Calculated properties

scalar-relativistic LDA run on an isolated pair of neutral N and Kr atoms, lowest electronic state found, relative to the separate atoms (remark: not checked against measurements) finished: interaction energy (0.125 Å apart) = 11768.1 eV, interaction energy (0.15 Å apart) = 8472.9 eV, interaction energy (0.2 Å apart) = 4887.1 eV, interaction energy (0.25 Å apart) = 3148.6 eV, interaction energy (0.3 Å apart) = 2123.2 eV, interaction energy (0.35 Å apart) = 1454.2 eV
PBEsol + Landauer transport run on interstitial H at the Σ7 (321)[-111] symmetric tilt grain boundary in CsCl-type NiAl, 1.09 solute atoms/nm² (remark: the same calculation in r2SCAN missed its lab check on pure metals' clean boundaries; may not be converged) finished: specific resistance added to the clean boundary's = -0.015 fΩ m², specific resistance = 0.695 fΩ m², mean electron reflection probability = 42.1 %, Landauer conductance per area = 0.6064 ×10¹⁵ S/m²
r²SCAN on r²SCAN+rVV10 geometries run on 2H-WS2 (P63/mmc) substitutionally doped with arsenic to 3.7×10²⁰ cm⁻³ (1% of the sulfur sites), layered bulk crystal, periodic neutral dopants, pristine r2SCAN+rVV10 cell, no SOC (remark: the same calculation in HSE06 missed its lab check) finished: calculated change in the band gap on doping (between the host-like band edges) = -0.029 eV
r²SCAN with semicore states run on amorphous InGaZnO4 of low density (5.53 g/cm³), Zn atom (bonded to 4 O at 1.96 to 2.06 Å), defect-free, quenched sample 4 (remark: such values missed their lab check; a learned potential made the glass) finished: quadrupole coupling C_Q of ⁶⁷Zn = 30.6 MHz
r²SCAN-D4//ωB97X-D3(BJ) run on gaseous MoMeF2⁻, quintet, anion of: difluoro(methyl)molybdenum finished: electronic energy of the triplet relative to the quintet = 0.32 eV
HSE06 on r²SCAN+rVV10 geometries run on a free-standing (100) film of 4 cation layers cut from polar orthorhombic (Pca21) Hf0.5Zr0.5O2, polar axis c, Hf and Zr in alternate planes, with 2 H2O taken up on each face per 26 Å² cell (remark: this method missed its lab check; sensitive to the arrangement of H; the k-mesh can miss a band edge) finished: ionisation energy (from the bulk band edge, polarization's positive face) = 6.81 eV, ionisation energy (from the bulk band edge, polarization's negative face) = 7.11 eV
RPBE//rev-vdW-DF2 run on the reaction AlI* → Al* + I* on Al/Rh-terminated RhAl(110) finished: activation barrier from the adsorbed reactant = 0.71 eV, energy of the transition state relative to the gas-phase reactant = -1.98 eV
rev-vdW-DF2 run on Ru(CH2C(CH)CH2)(CO)3 adsorbed on Ru(10-11) finished: net Bader charge on the adsorbate = -1.30 e, work function change on adsorption (one adsorbate per 1.59 nm²) = 0.12 eV, highest harmonic wavenumber of the adsorbate = 3048 cm-1
r²SCAN+rVV10 run on (0001)-oriented β-Si3N4 with 6.0 NH2 and 6.0 NH surface species per nm², band of the antisymmetric N-H stretch of NH2 bonded to Si (2 modes per cell) at the reacting site after the step N-H* + Hf(NEtMe)4 → N-Hf(NEtMe)3* + HNEtMe, slab model with a cell area of 1.5 nm² (remark: such values missed their lab check in r2SCAN+rVV10; the product may have lower forms) finished: harmonic wavenumber of the band's lowest mode = 3569 cm-1, harmonic wavenumber of the band's highest mode = 3595 cm-1
HSE06 run on self-trapped hole center in the peroxide configuration (q = +2) in amorphous In-Ga-Zn oxide (1:3:2 cation ratio), average for sites at the top of the valence band, Fermi energy at the bottom of the conduction band, relative to the film without the defect (remark: a learned potential made the glass; not checked against measurements, and a related check on crystals missed) finished: formation energy (charge +2) = 4.25 eV
HSE06 on r²SCAN geometries run on amorphous In-Ga-Zn oxide (In:Ga:Zn = 4:1:1), O atom (bonded to 3 In and 1 Ga; 2.48 Å from the defect) at an O vacancy holding two H (charge +2; as one H on metal and a hydroxyl; the missing O was bonded to 4 In; nearest metals In at 2.1 Å, In at 2.2 Å, In at 2.3 Å, In at 2.7 Å and In at 3.6 Å) (remark: such values missed their lab check; a learned potential made the glass; includes a lasting rearrangement of the glass) finished: quadrupole coupling C_Q of ¹⁷O = -1.73 MHz
rev-vdW-DF2 run on COH* -> CO* + H* on RhSi(011) with the MnP structure, Si-terminated, in the b < a < c setting (remark: not checked against measurements) finished: reaction energy (each species adsorbed separately) = -1.38 eV